Simulation summary

Q: What does DFT-r2SCAN give for manganese(III) arsenate (space group P2$_1$/c)?
A: The density ρ is 5.47 g/cc and the cohesive energy of the solid is 4.52 eV/atom.

As measured, MgC2 (P42/mnm) has a density of 2.073 g/cm³ (X-ray).
Q: What does DFT-r2SCAN give for magnesium acetylide (space group P4$_2$/mnm)?
A: The density ρ is 2.10 g/cc, the E$_{compound}$ − E$_{competing}$ phases is 310 meV/atom and the cohesive energy of the solid is 5.34 eV/atom.

Task: estimate the r2SCAN+U result for LaInB$_2$O$_6$ (space group R$\bar{3}$).
Answer: calculated bandgap energy 4.74 eV

Q: What does DFT-r2SCAN give for Nb2GaC MAX phase (space group P63/mmc)?
A: The volume is 14.4 Å³/atom.

Q: What does DFT-r2SCAN give for SrCu2O2 (space group I4/mmm)?
A: The magnetization M is 0.00 Bohr magnetons per atom.

Task: estimate the DFT-r2SCAN result for Sn$_2$CoZr$_6$ (space group P$\bar{6}$2m).
Answer: formation enthalpy -0.45 eV/atom

Q: What does r2SCAN+U give for Co$_2$La$_4$O$_9$ (space group C2)?
A: The formation enthalpy is -2.88 eV/atom.

Task: estimate the DFT-r2SCAN result for LaTlF$_6$ (space group C2/m).
Answer: formation enthalpy -3.23 eV/atom